Simulation summary

formula & space group & theory & formation energy from the elements [eV atom⁻¹] \\
\hline
MnFeNi$_6$ intermetallic & P4/mmm, tetragonal & MACE-MPA-0 (machine-learned potential) & -0.11 \\
CoPtCu6 & P-6m2 & DFT-LDA & 0.06 \\